Computed values

Q: What does r²SCAN+rVV10 give for a neutral Sb atom on N's site in clean In-adatom InN(0001)-(2×2) surface (surface supercell of 1.30 nm²) (remark: this method missed its lab check; includes a rearrangement of the surface)?
A: The E_seg(6→4), negative = favourable is -0.51 eV.